Calculations on the band of the antisymmetric deformation of CH3 bonded to N (12 modes per cell) at the reacting site after the step Zr-O-H* + Hf(NMe2)4 → Zr-O-Hf(NMe2)3* + HNMe2 (earlier: ZrCl4 binds at O-H and loses Cl as HCl, then H2O replaces the grafted group's Cl with OH, releasing HCl (three times)) on Q³ α-cristobalite SiO2(101) surface (4.9 SiOH nm⁻²) (1.6 nm² supercell) with rev-vdW-DF2 (remark: such values missed their lab check in r2SCAN+rVV10; the product may have lower forms) yield a mean harmonic wavenumber weighted by IR intensity of 1431 cm⁻¹.